Simulation summary

When complex of one oxygen vacancy and 2 hydrogen atoms near the a-La2O3/a-HfO2 interface (within non-crystalline HfO2, 0.5 Å from interface no. 1) is calculated with r2SCAN (remark: one site in one model; a lower structure may be missing; the passivant doesn't stay bonded at the defect; includes a wider rearrangement of the stack; its depth differs with its charge; not checked against measurements), the interstitial-H binding energy (positive if bound) relative to 2 separate H_i 3.5 Å into amorphous HfO2, Fermi energy at the a-La2O3 VBM is 1.02 eV.